Computed values

* first transition state in the aqueous oxidation of the Si-Si bond of SiH(OH)-SiH2 in the ring SiH(OH)(SiH2)4 (a cluster model of amorphous silicon) by HO2⁻, 3 further explicit waters, etchant at 1 mol/L, multistep oxidation; at this point: Si-O forms: B3LYP-D4/C-PCM Si–Si distance to the leaving group 2.359 Å, absolute value of the imaginary frequency 93 1/cm, forming Si–O bond distance 2.263 Å, angle of the bond being formed to the leaving-group bond 78 deg
* MeNH2 adsorbed on bare Ge(100), with buckled dimers (p(2×2)), coverage 0.78 per nm², intact: RPA@PBEsol//r2SCAN+rVV10 (remark: this method missed its lab check) ΔE_ads (negative means binding) -1.33 eV
* LuIrSn in P-62m, r2SCAN structure: PBEsol + Boltzmann transport with a constant mean free path (remark: the same calculation in r2SCAN missed its lab check; a component's sign depends on the scattering that is assumed; so anisotropic that a polycrystal's value can lie far from the mean) initial slope dρ_H/dB of the ordinary Hall resistivity for B ∥ a at 295 K (negative if electron-like) -0.771 ×10⁻¹⁰ m³/C, low-field ordinary Hall coeff. (295 K, B ∥ c, n-type negative) 15.1 ×10⁻¹⁰ m³/C, ordinary R_H at 295 K (low-field limit, directional average, negative if electron-like) 4.50 ×10⁻¹⁰ m³/C
* Al2Ti in Cmmm, Ti-site vacancy (V_Ti), with the a axis shorter than b: PBEsol + defect scattering theory (remark: not checked against measurements) Δρ_0,avg/c in the dilute limit 47.6 μΩ cm per at.%
* HfSiO4 in I41/amd, vacancy of Hf, charge -3, spin 1/2, about Cs symmetry, nucleus: Si with 4 O at 1.60 to 1.69 Å, 1.69 Å from the atom with the most spin: PBEsol on HSE06 geometries (remark: this charge is never the stable one) Voronoi spin population of the atom -0.004 electrons
* amorphous oxide with a metal composition of In:Ga:Zn = 1:1:2, H atom (neighbours In at 1.71 Å (which has 4 O), Zn at 1.84 Å (3 O); nearest O at 2.58 and 2.58 Å; H at 2.23 Å) at an O vacancy holding two H (charge 0; as two H on metals; the missing O was bonded to 2 In and 2 Zn; nearest metals Zn at 2.1 Å, Zn at 2.2 Å, In at 2.2 Å, In at 2.5 Å and Zn at 3.5 Å): HSE06 on r2SCAN geometries (remark: such values missed their lab check, which had only other elements; a learned potential made the glass) ²H quadrupole coupling constant C_Q 0.089 MHz, electric-field-gradient (EFG) asymmetry η 0.08
* an isolated pair of neutral Kr and Zr atoms, lowest electronic state found, spin-unrestricted: scalar-relativistic r2SCAN S² expectation value at an internuclear distance of 1.3 Å 1.01, S² expectation value at an internuclear distance of 1.4 Å 1.01, S² expectation value at an internuclear distance of 1.5 Å 1.01, S² expectation value at an internuclear distance of 1.6 Å 1.01, S² expectation value at an internuclear distance of 1.8 Å 2.41, S² expectation value at an internuclear distance of 2 Å 2.45
* clean (2×1)-reconstructed Si0.75Ge0.25(001), reaction AsH3(g) → AsH2* + H* (dissociative adsorption) at the two atoms of one dimer (bare Si and bare Si), 2.41 nm² cell: transition-state theory on HSE06-D3(BJ)//r2SCAN+rVV10 (remark: r2SCAN+rVV10 missed its lab check on barriers; one random arrangement of the alloy) base-10 logarithm of the per-site rate (s⁻¹, per free site) of barrier crossing from the gas at 1 Torr and 800 °C 4.6, base-10 logarithm of the per-site rate (s⁻¹, per free site) of barrier crossing from the gas at 1 Torr and 1000 °C 4.3, log10 of the rate constant in s⁻¹ from the adsorbed state at 400 °C 7.9, log10 of the rate constant in s⁻¹ from the adsorbed state at 600 °C 9.0, log10 of the rate constant in s⁻¹ from the adsorbed state at 800 °C 9.7, log10 of the rate constant in s⁻¹ from the adsorbed state at 1000 °C 10.2
* Cd-doped tetragonal (P42/nmc) Hf0.5Zr0.5O2 with Cd on 9.38% of cation sites and compensating vacancies on 4.69% of O sites, stress-free, one quasi-random Zr15Hf14Cd3O61 cell: DFT-LDA (remark: not checked against measurements; the tetragonal cell is distorted, and is tetragonal only on average) shortest cell edge in the pseudocubic setting 5.048 Å, second-longest pseudocubic lattice parameter 5.059 Å, maximum pseudocubic lattice parameter 5.075 Å
* pseudomorphic Ir film on Co(0001): r2SCAN+rVV10 (remark: this method missed its lab check on wetting) formation energy per atom of monolayer 1 relative to the unstrained bulk metal (negative = wetting) 0.43 eV, differential formation energy per atom of monolayer 2 (reference: unstrained bulk metal) 1.10 eV, differential formation energy per atom of monolayer 3 (reference: unstrained bulk metal) 0.88 eV, areal energy cost of depositing the first monolayer from the bulk metal (negative if favorable) 1.32 J/m², adsorption energy per atom of the first monolayer, free-atom reference (positive = exothermic) 7.14 eV, energy cost per atom of placing the first monolayer in the second layer, with the substrate's top layer above it 0.43 eV
* Sb in place of one Pd atom in the top plane of the Pd(111) surface: RPBE on rescaled rev-vdW-DF2 geometries (remark: the same calculation in rev-vdW-DF2 missed its lab check on pure metals) E_subst for Sb replacing Pd, with μ(Sb) = E(SbH3, gas) − (3/2)E(H2, gas) and μ(Pd) = E(solid Pd) per atom -3.41 eV, E_seg (vs. equivalent site 4.5 Å deep, negative when this site is preferred) -0.48 eV
* N loss from TiNCl2* to give TiCl2* and N* on N/Ti-terminated TiN(100): RPBE//rev-vdW-DF2 (remark: this method puts whole depositions too far uphill) energy change of the surface reaction, each species adsorbed on its own 2.81 eV
* Ti/β-Si3N4(0001) (single adatom, clean surface), including any reaction with the surface: rev-vdW-DF2 (remark: the same calculation in r2SCAN+rVV10 missed its lab check; it reacts with the surface, and a lower structure may well be missing; the surface is metastable, as it has a lower form) −E_ads, relative to the free atom (positive for stable adsorption) 6.75 eV
* Ti adatom on a freestanding SnO monolayer: hybrid DFT (HSE06) (remark: the same atoms are lower as another defect; such values missed their lab check) charge-state transition level (+/2+) referenced to the VBM 0.96 eV, charge-state transition level (+/2+) under the CBM 3.03 eV, ε(+2/+1) vs. vacuum -5.14 eV, charge-state transition level (0/+) referenced to the VBM 2.22 eV, charge-state transition level (0/+) under the CBM 1.77 eV, ε(+1/0) vs. vacuum -3.88 eV
* NbAl3 in I4/mmm, H migration by the interstitial mechanism: DFT (r2SCAN) (remark: not checked against measurements) migration energy for three-dimensional diffusion excluding zero-point energy 1.03 eV, E_m (3D diffusion, with ZPE) 1.02 eV
* monoclinic (P21/c) Hf0.5Zr0.5O2 with Sm on 18.8% of the cation sites and compensating vacancies on 4.69% of the O sites, stress-free, one quasi-random Hf13Zr13Sm6O61 cell: r2SCAN+rVV10 ECN(Sm) 6.6, mean bond distance of Sm to its bonded neighbours 2.335 Å, ECN(Hf) 6.5, mean bond distance of Hf to its bonded neighbours 2.129 Å, ECN(Zr) 6.2, mean bond distance of Zr to its bonded neighbours 2.124 Å
* gas-phase ligand exchange Ru(C2H5)Cp(CO)2 + Si2H6 → RuHCp(CO)2 + CH3CH2SiH2SiH3: ωB97X-D3(BJ) distance between the Ru and C atoms of the reacting bond in the first reactant 2.13 Å, first-reactant Mayer bond order for the Ru–C bond that undergoes reaction 0.91, Hirshfeld charge of Ru in the first reactant 0.33 e, length of the silicon–hydrogen bond that reacts in the second reactant 1.49 Å, Mayer bond order in reactant 2 of the Si–H bond involved in the reaction 0.95, Si Hirshfeld charge (reaction site, second reactant) 0.2 e
* Lu3BC3 in Cmcm, r2SCAN structure, axes a < b < c: r2SCAN with spin–orbit coupling + Boltzmann transport with a constant mean free path (remark: the same calculation in r2SCAN missed its lab check) initial slope dρ_H/dB of the ordinary Hall resistivity for B ∥ a at 295 K (negative if electron-like) -23.1 ×10⁻¹⁰ m³/C, weak-field ordinary Hall coefficient at 295 K with the magnetic field along the b axis -19.7 ×10⁻¹⁰ m³/C, low-field ordinary Hall coeff. (295 K, B ∥ c, n-type negative) 29.9 ×10⁻¹⁰ m³/C, ordinary R_H at 295 K (low-field limit, directional average, negative if electron-like) -4.30 ×10⁻¹⁰ m³/C
* zinc-blende indium phosphide in F-43m, Si at the P position (Si_P), net spin 1 μB at charge 0 and 0 μB at charge -1: DD-r2SCAN + one-dimensional multiphonon theory with HSE06 coupling (remark: from an extrapolated curve; near or past the s-wave limit, so it only shows fast capture; such values missed their lab check badly, and real capture can be far faster) direct NMP hole capture cross section, 300 K, charge state -1 1.5e-13 cm²
* amorphous InGaZnO4 (cooled at 270 K/ps), In atom (bonded to 5 O at 2.04 to 2.25 Å), defect-free, quenched sample 6: LAK on r2SCAN geometries (remark: such values missed their lab check, which had only other elements; a learned potential made the glass) ¹¹⁵In NQCC (C_Q) 210 MHz
* pre-reaction complex for the gas-phase abstraction reaction In(CH3)3 + OH → In(CH2)(CH3)2 + H2O, doublet: PBE0-D3(BJ)//ωB97X-D3(BJ) (remark: not checked against measurements) ΔH_298 with respect to the isolated reactants -140.1 kJ mol⁻¹
* elementary step CH3C(CH2)CH3* + * → CH3C(CH)CH3* + H* on Rh(111): rev-vdW-DF2 (remark: not checked against measurements) energy change of the surface reaction, each species adsorbed on its own -0.15 eV
* otherwise H-passivated Si(111) surface, reaction CH3* + H* → CH4(g) (recombinative desorption) at two neighbouring top atoms (Si-CH3 and Si-H), 1.15 nm² cell: HSE06-D3(BJ)//r2SCAN+rVV10 (remark: its k-points omit Γ, so the gap may be too wide) computed thin-slab E_g including surface states prior to reaction 1.68 eV, slab HOMO energy vs. vacuum before reaction -5.10 eV, vacuum-aligned lowest empty level of the slab before the surface reaction -3.42 eV, computed thin-slab E_g at the TS including surface states 1.66 eV
* an O vacancy near the interface of amorphous ZrO2 on amorphous Al2O3, 5.4 Å into the amorphous ZrO2 from interface 1, at a site bonded to 3 Zr: hybrid DFT (HSE06) (remark: one site in one model; shallow levels aren't counted; a lower structure may be missing) stable charge state at the VBM of amorphous ZrO2 2 e, thermodynamically stable charge state for E_F at the a-ZrO2 CBM 0.00 e